Computed values

[r2SCAN] MgZn₇Se₈ in F4̄3m, no. 216, Taᵢ defect, alloy with an ordered atomic arrangement: distance between Ta and its nearest neighbor Se in the +5 charge state = 2.40 Å, distance between Ta and its nearest neighbor Se in the +3 charge state = 2.67 Å, distance between Ta and its nearest neighbor Zn in the +2 charge state = 2.74 Å, distance between Ta and its nearest neighbor Zn in the +1 charge state = 2.50 Å